Calculated properties

zircon-type ZrSiO4, Al_Si center, charge 0, spin 1/2, about Cs symmetry, nucleus: Zr with 8 O at 2.07 to 2.30 Å, 2.22 Å from the atom with the most spin by r²SCAN on HSE06 geometries (remark: a lower, rearranged state exists; the sign means little, as η is near 1) => quadrupole coupling eQVzz/h of ⁹¹Zr -17.1 MHz
zinc-blende CdTe, Cl_Te-H_i complex, charge 0, Cs symmetry, local vibrational mode: the 2nd highest of 4, a bend or wag of H across its bonds to Cd and Cd by r2SCAN => share of the mode's kinetic energy (on the defect's H) 0.98, share of the mode's kinetic energy (on the defect's Cl) 0.02, angle of the motion from a ⟨100⟩ direction (for the defect's H) 3 degrees
amorphous In-Ga-Zn-O (In:Ga:Zn = 5:1:3), Zn atom (bonded to 5 O; 2.48 Å from the defect) at interstitial H (charge -1; as a hydroxyl; nearest metals In at 2.3 Å, Zn at 2.5 Å, In at 2.5 Å, In at 2.7 Å and Zn at 3.0 Å) by r2SCAN (remark: not checked against measurements; a learned potential made the glass; metals trap two of the electrons, and in HSE06 such forms are almost never as stable as charge +1; includes a lasting rearrangement of the glass; without the cell's charged background, about 0.2 eV higher per unit of positive charge; with the core hole its sign may differ) => initial-state Zn 1s binding-energy shift (relative to its element's mean in the defect-free film) 0.10 eV, initial-state Zn 1s binding-energy shift (relative to the same atom without the defect) 0.12 eV
monoclinic HfO2 (P21/c), Sn on Hf's site next to interstitial Cu, charge 0, spin 1/2, about C1 symmetry, nucleus: Cu with 3 O at 1.97 to 2.03 Å, 1 Sn at 2.45 Å and 2 Hf at 2.75 Å, part of the defect, 2.45 Å from the atom with the most spin by r²SCAN on HSE06 geometries (remark: transition-metal guests' couplings missed their lab check; this charge is never the stable one; the orbital term is left out, and may be large) => axial ⁶³Cu hyperfine coupling b (A∥ = a + 2b) 35.1 MHz
wurtzite GaN (P63mc), In on Ga's site next to interstitial N, net spin 1 μB at charge +2 and 2 μB at charge +1 by HSE06 (remark: the pair isn't bound at some charges) => transition level above valence band (+2/+1) 0.43 eV, transition level below conduction band (+2/+1) 2.78 eV
dangling bond of Si3≡Si• type near the Si(001)/SiO2 interface, 0.7 Å into the Si from interface 2, total charge +1, reaction: Si-H → bare Si + H in a nearby bond by HSE06 (remark: one path at one site in one model; this method missed its lab check) => energy of the transition state relative to the neutral passivated site alone and a hole at the valence edge of Si 2.18 eV
reaction Ir(MeCp)(cod)(g) + 9/2 CH3OH(g) → Ir(s) + 7 C2H4(g) + 9/2 HCHO(g), cod: 1,5-cyclooctadiene by RPBE//rev-vdW-DF2 (remark: this method missed its lab check, putting depositions too far uphill) => electronic reaction energy 4.99 eV, reaction free energy with each gas at 1 bar (200 °C) -0.75 eV, reaction free energy with each gas at 1 bar (300 °C) -1.77 eV, reaction free energy with each gas at 1 bar (400 °C) -2.78 eV
the reaction Mo(PhEt)2* → Mo(cyclo[C(CHCH3)CHCHCHCHCH])(PhEt)* + H* on Mo(321) precovered with 0.6 PhEt per nm², 1.67 nm² cell, PhEt: ethylbenzene by harmonic transition-state theory on r²SCAN+rVV10//rev-vdW-DF2 (remark: the same calculation in rev-vdW-DF2 missed its lab check on clean surfaces' barriers; an adsorbate's ring lies on the surface, and has nearly left its metal; may be too fast, as any rise to the separated fragments isn't counted) => log10 of the forward rate constant in s⁻¹ (200 °C) 8.1, log10 of the forward rate constant in s⁻¹ (300 °C) 8.9, log10 of the forward rate constant in s⁻¹ (400 °C) 9.4
Ag (Fm-3m), Ti on Ag's site at the coherent twin boundary on (111) by RPBE on r²SCAN geometries (remark: not checked against measurements) => segregation energy (on the site nearest the fault plane, negative if bound) 0.030 eV, segregation energy (on the lowest site near the fault, negative if bound) 0.003 eV
SiH3(NEt2) adsorbed on bare monoclinic ZrO2(-111), coverage 0.75 per nm², intact by r²SCAN+rVV10 => shortest bond from adsorbate N to surface Zr 2.56 Å, shortest bond from adsorbate H to surface Zr 2.08 Å, shortest bond from adsorbate Si to surface O 1.68 Å, largest change in Si-H bond length on adsorption 0.226 Å, largest change in Si-N bond length on adsorption 0.152 Å, largest change in C-N bond length on adsorption 0.033 Å
F⁻-induced Ge-Ge bond breaking in Ge(GeH3)(OH)2-GeH3 (a germanium cluster model) in water, explicit solvation by 2 further H2O, 1 mol dm⁻³ etchant, by an associative mechanism by ωB97M-V/SMD//B3LYP-D4 (remark: this method missed its lab check) => Gibbs energy of the reactant complex relative to the separated reactants (25 °C) 12.6 kJ/mol, Gibbs energy of the first transition state relative to the separated reactants (Ge-F forms, 25 °C) 34.9 kJ/mol, Gibbs energy of the first intermediate relative to the separated reactants (adduct, 25 °C) 31.9 kJ/mol, Gibbs energy of the second transition state relative to the separated reactants (Ge-Ge breaks, 25 °C) 87.7 kJ/mol, Gibbs energy of the second intermediate relative to the separated reactants (with the bond broken and a new group on the center, 25 °C) 78.6 kJ/mol, Gibbs energy of the third transition state relative to the separated reactants (H transfer, 25 °C) 106.6 kJ/mol
trigonal Te (P3_121), Pd_i center, using elemental reference phases for the atomic chemical potentials by HSE06 (remark: an unsure finite-size correction; a lower state may be missing; a hybrid suits this metal reservoir poorly; not checked against measurements) => formation energy with Fermi level in mid gap -0.07 eV, most stable charge with Fermi level in mid gap 0.00 e, formation energy with Fermi level at valence band top (charge +2) -0.14 eV, formation energy with Fermi level at valence band top (charge 0) -0.07 eV
α-Al2O3, S_O center by DD-RSH-CAM (remark: the carriers may be the host's own; a charge may not be stable; a further charge may be stable) => highest stable charge 6 e
zinc-blende GaAs (F-43m), As on Ga's site next to Te on As's site, in its lowest form at each charge by r2SCAN => lowest principal value of the elastic dipole (positive if it expands the crystal) (charge +1, Fermi level at the valence band top) 6.3 eV, middle principal value of the elastic dipole (positive if it expands the crystal) (charge +1, Fermi level at the valence band top) 6.3 eV, highest principal value of the elastic dipole (positive if it expands the crystal) (charge +1, Fermi level at the valence band top) 10.8 eV
polar o-phase ZrO2 (Pca21, No. 29) with anion-site fractions of 1.56% N and 1.56% F, zero stress, Zr32O62NF supercell, homogeneous switching with the polar and spacer layers exchanging roles by HSE06 on r²SCAN+rVV10 geometries (remark: not checked against measurements) => switching barrier 52.8 meV per formula unit
zinc-blende GaP (F-43m), Mo_i center, optimal growth conditions for doping, Mo at -0.47 eV on a chemical-potential scale where the pure element is 0 by r²SCAN with HSE06 band edges (remark: a lower state may be missing; an unsure finite-size correction; not checked against measurements) => formation energy with Fermi level at valence band top (charge +3) 2.77 eV
amorphous In-Ga-Zn oxide (In:Ga:Zn = 2:1:2), In atom (bonded to 4 O and 1 H; to 4 O without the defect; 2.07 Å from the defect) at interstitial H (charge -1; as H on metal; nearest metals Zn at 1.6 Å, In at 2.1 Å, In at 2.6 Å, In at 3.0 Å and In at 3.4 Å) by r2SCAN (remark: not checked against measurements; a learned potential made the glass; usually not the lowest form at this charge; without the cell's charged background, about 0.2 eV higher per unit of positive charge; with the core hole its sign may differ) => initial-state In 1s binding-energy shift (relative to its element's mean in the defect-free film) -0.07 eV, initial-state In 1s binding-energy shift (relative to the same atom without the defect) -0.23 eV
reaction Ru(Me-amd)2(CO)2* → Ru(CH3NC(CH3)NCH2)(Me-amd)(CO)2* + H* on Ru(10-15) precovered with 10.6 B per nm², 1.69 nm² cell, Me-amd: N,N'-dimethylacetamidinate by r²SCAN+rVV10//rev-vdW-DF2 (remark: the same calculation in rev-vdW-DF2 missed its lab check on clean surfaces' barriers; the surface itself rearranges; a bond is so stretched that an adsorbate may be little more than its pieces; the barrier may be far too high, as the path may not begin at the reactant's lowest pose; the search may have missed a lower arrangement of the layer) => activation barrier from the adsorbed reactant 0.73 eV
Ni(iPr-amd)2 adsorbed on Ni/Si-terminated NiSi(111) precovered with 3.9 CH3 per nm², 1.54 nm² cell, iPr-amd: N,N'-diisopropylacetamidinate by RPBE//rev-vdW-DF2 (remark: the same calculation in rev-vdW-DF2 missed its lab check on clean surfaces; an adsorbed state may be short-lived) => adsorption energy (negative if bound) 0.75 eV
free-standing Hf0.5Zr0.5O2 slab (parent phase: antipolar orthorhombic Pbca, orientation: (001), cation layers: 6), 10.0 × 5.2 × 5.1 Å cell setting, Hf/Zr ordered in alternate layers, 2 O removed per 53 Å² of each surface and 2 F added per atom removed by r²SCAN on r²SCAN+rVV10 geometries (remark: not checked against measurements; the bare film is only metastable) => energy change from the bare film (per O replaced by 2 F, taking up HF and giving off H2O, negative if favorable) -3.154 eV
quartz-type GeO2, Hf_Ge-H_i complex, charge +1, C1 symmetry, local vibrational mode: the 2nd highest of 3, a bend or wag of H across its bond to O by r2SCAN => share of the mode's kinetic energy (on the defect's H) 0.92, share of the mode's kinetic energy (on an O 1.01 Å from the defect's H) 0.07, angle of the motion from the c axis (for the defect's H) 62 degrees
single H adatom on the Pd(100) surface by RPBE (remark: not checked against measurements; the slab's magnetism may be an artefact) => adsorption energy from the free atom (negative if bound) -2.620 eV
Ag substituting for one Sc atom at a depth of 4.8 Å in Sc-terminated ScSi(010), c < a < b setting by r²SCAN+rVV10 on rescaled rev-vdW-DF2 geometries (remark: the same calculation in rev-vdW-DF2 missed its lab check on pure metals) => substitution energy (Ag taken from solid Ag, Sc returned to solid Sc) 2.76 eV
ZrSSe/HfSe2 heterobilayer (top/bottom) in AbC/BaC stacking, upper layer S-Zr-Se bottom to top, stacking order: bottom → top, anions: uppercase, in-plane lattices: strained to match by rev-vdW-DF2 (remark: not checked against measurements) => valence band maximum relative to the vacuum above -5.739 eV, conduction band minimum relative to the vacuum above -5.373 eV
amorphous In-Ga-Zn-O (In:Ga:Zn = 2:3:1), O atom (neighbours Ga at 1.89 Å (which has 4 O), Ga at 1.92 Å (4 O), Zn at 2.10 Å (4 O); 1.84 Å from the defect) at an O vacancy holding one H (charge +1; as H on metal; the missing O was bonded to 2 Ga and 1 Zn; nearest metals Ga at 1.7 Å, Zn at 2.2 Å, Ga at 2.2 Å, Zn at 2.8 Å and Ga at 3.2 Å) by r²SCAN ΔSCF (remark: not checked against measurements; a learned potential made the glass; includes a lasting rearrangement of the glass; without the cell's charged background, about 0.2 eV higher per unit of positive charge) => core-level O 1s binding-energy shift (relative to its element's mean in the defect-free film) 0.85 eV
solid Gd(bipy)(S2CNEt2)3, molecular crystal, sp. gr. P21/c, Z(primitive) = 4 by rev-vdW-DF2 => density 1.630 g/cm³, lattice constant along the unique axis 10.511 Å
the reaction CH2CHCH2* → CH2CHCH* + H* on Al/Rh-terminated RhAl(110) precovered with 5.9 AlCl per nm², 1.01 nm² cell by RPBE//rev-vdW-DF2 (remark: not checked against measurements; an adsorbed state may be short-lived) => reaction energy (each species adsorbed separately) 1.29 eV
HfB2 (P6/mmm), silver diffusion by exchange with a vacancy, on the Hf sublattice, in a pair with one Hf vacancy by optB86b-vdW on r²SCAN geometries (remark: the same calculation in r2SCAN missed its lab check; may not be converged with the cell's size) => activation energy of diffusion at a fixed vacancy concentration 5.05 eV
H-passivated Si(111) (one H per top Si) after 5.2 per nm² of H-to-Cl exchange, one impact of a neutral 50 eV Ar atom, incident at 90° to the surface plane, undeflected path 1.16 Å from Cl and 1.16 Å from Si, respectively 2.0 Å above and 0.1 Å below the highest host atom, depth positive below that atom, target temperature 0 K by r²SCAN molecular dynamics (remark: one trajectory, not a mean) => distance from the projectile to its nearest atom (at 23.3 fs) 1.82 Å, distance from the projectile to its nearest atom (at 28.7 fs) 2.45 Å, distance from the projectile to its nearest atom (at 77.5 fs) 1.84 Å, distance from the projectile to its nearest atom (at 195.4 fs) 2.53 Å, distance from the projectile to its nearest atom (at 332.3 fs) 3.50 Å, distance from the projectile to its nearest atom (at 443.6 fs) 3.46 Å
IrO2 (P4_2/mnm), tantalum diffusion by exchange with a vacancy, on the Ir sublattice, in a pair with one Ir vacancy by r2SCAN (remark: this method missed its lab check; a lower path may be missing) => activation energy of diffusion at a fixed vacancy concentration 4.50 eV
gas-phase dissociative ionization e⁻ + TiF4(NCMe) → TiF3(NCMe) + F⁺ + 2 e⁻, NCMe: acetonitrile by CCSD(T)//ωB97X-D3(BJ) (remark: not checked against measurements; some of this molecule's thresholds have a large triples correction) => thermochemical threshold energy at 0 K 22.78 eV
adatom of Cl on free-standing monolayer ZrNCl (β) by rev-vdW-DF2 (remark: a further charge may be stable) => most stable charge with Fermi level in mid gap 0.00 e